First-principles data

## W3CoSi8 (Immm, #71)
DFT-PBEsol results
ΔHf: -0.35 eV per atom

## Sr2ZrTiO6 (I4/m, #87)
DFT-PBEsol results
ΔHf: -3.31 eV per atom